Q: What does r2SCAN meta-GGA give for Ga1 Ge1 Mn1(001) in #129 (Ga termination above Ge)?
A: The moment within spheres of topmost atoms (Mn) is 3.60 μB.

Q: What does r2SCAN+U give for Bi2 Cr1 In1 O6(101̄) in #14 (2 O termination above O, Bi₂InCr, O, 2 O and O)?
A: The moment within spheres of topmost atoms (Cr) is 2.33 μB.

Q: What does r2SCAN meta-GGA give for Ca2 Co1 O6 Rh1(010) in #2 (half a plane of Co termination above O)?
A: The moment within spheres of topmost atoms (Co) is 2.48 μB and the moment within spheres of topmost atoms (Rh) is 0.74 μB.

Q: What does r2SCAN+U give for the (010) surface of Y2V2O7 in P-1 (ending in O over YO)?
A: The moment within spheres of topmost atoms (V) is 0.74 μB.

Q: What does r2SCAN+rVV10 give for C₁₈H₂₀N₄NiO₆(1̄11) in #2 (2 H termination above 2 H and HO)?
A: The moment within spheres of topmost atoms (Ni) is 1.66 μB.

Q: What does r2SCAN meta-GGA give for K1 Np1 O8 S2(010) in #2 (O termination above O and K)?
A: The moment within spheres of topmost atoms (Np) is 3.54 μB.

Task: estimate the r2SCAN+U+rVV10 result for F2 Fe1 N1(401) in #12 (F termination above Fe).
Answer: moment within spheres of topmost atoms (Fe) 3.41 μB

Q: What does r2SCAN meta-GGA give for Fe1 Pt2 Ti1(101) in #139 (half a plane of Ti termination above Pt)?
A: The moment within spheres of topmost atoms (Ti) is 0.78 μB.